zinc oxide (ZnO), vacant Zn site, in the q = -2 charge state by DFT (r2SCAN) (remark: such values missed their lab check, which had only other elements) => initial-state Zn 2p binding-energy shift from the perfect crystal (mean over 2 atoms 3.1 Å from the defect's centre) -0.96 eV, initial-state Zn 2p binding-energy shift from the perfect crystal (mean over 10 atoms 3.2 Å from the defect's centre) -0.97 eV